Simulation summary

Formula & Case & Method & Remark & Result \\
\hline
non-crystalline ZrO$_2$ & reaction Zr-O + H2O → Zr-OH + H-O of one molecule with one Zr-O bond, at one 2.05 Å bond picked as typical, with the attacked Zr bonded to 7 O, and the leaving O to 3 Zr at angles of 98° and 140° to the bond, before the molecule comes & r2SCAN+rVV10 & a learned potential made the glass & net Bader charge of the zirconium atom under attack 2.67 e; net Bader charge on the departing O -1.34 e \\
non-crystalline Zr$_2$Al$_2$O$_7$ & reaction Zr-O + H2O → Zr-OH + H-O of one molecule with one Zr-O bond, at one 2.06 Å bond picked as typical, with the attacked Zr bonded to 8 O, and the leaving O to 3 Zr at angles of 111° and 121° to the bond, in the product & r2SCAN+rVV10 & a learned potential made the glass; other bonds change too; the attacked bond doesn't fully break & net Bader charge of the zirconium atom under attack 2.68 e; net Bader charge on the departing O -1.33 e; atoms-in-molecules (AIM) net charge of the molecule's oxygen -1.37 e; q$_{Bader}$(transferred H) 0.61 e \\